{"formula": "Ga2O6Sr3", "sg": "No. 139", "xc": "PBEsol", "calculated band gap [eV]": 1.20}
{"formula": "BaNb2O8Pb2", "sg": "No. 160", "xc": "PBEsol", "formation energy [eV per atom]": -2.32}
{"formula": "Cs2PtSb2", "sg": "No. 63", "xc": "MACE-MPA-0 (machine-learned potential)", "formation energy [eV per atom]": -0.50}
{"formula": "Al3BAs4", "sg": "Cm", "case": "on the lattice of Ga3BAs4", "xc": "r²SCANh", "calculated band gap [eV]": 1.58}